Simulation summary

Compound; Symmetry; Case; Method; Remark; Result
ScZr4; I4/m; -; HSE06 hybrid DFT; -; heat of formation 0.08 eV per atom
MgCuAl; I4mm; on the lattice of MgZnAl; rev-vdW-DF2; doubtful; average band velocity magnitude at EF 9.664 10⁵ m/s
WPt; P4/nmm; -; DFT-LDA; -; heat of formation -0.21 eV per atom
CaZnGa; P63/mmc; -; HSEsol; -; lowest ω_opt(Γ) (< 0 if imaginary) 23.91 cm⁻¹
In4PNSb2; Amm2; -; r2SCAN meta-GGA; -; heat of formation 0.00 eV per atom
ScZrV2Bi2; I4mm; cell parameters taken from ScZrV2Sb2; DFT (PBEsol); without LO-TO splitting; highest-frequency Γ mode without LO–TO splitting 298 cm⁻¹
ZnCd2Hg3Te6; P3m1; -; HSE06 hybrid DFT; -; computed minimum vertical band gap 0.591 eV
AuHg2GaTe4; I-42m; -; r2SCAN meta-GGA; -; lowest ω_opt(Γ) (< 0 if imaginary) 17.26 cm⁻¹
Mn3FeRu2Ni3Ga3; Imm2; -; r2SCAN meta-GGA; -; computed band-gap energy 0.00 eV
Sc4Se5S; Pm; -; DFT (PBEsol); -; "mh* (harmonic average over directions) 0.327 m_e; Hill-averaged shear modulus GH 24.60 GPa; Young's modulus E in the Hill approximation 62.10 GPa; highest zone-center phonon frequency of the computed cell 332.8 cm⁻¹; mixing energy relative to Sc2Se3 and Sc2S3 in the P21/m structure -0.550 meV/atom; Poisson's ratio from the Hill-averaged bulk and shear moduli 0.262"
RbC; P-62m; cell parameters taken from CsC; HSE06 hybrid DFT; -; computed band-gap energy 4.56 eV
Ag2ScBSe4; I-4; -; r2SCAN meta-GGA; -; electron band mass 1.12 m_e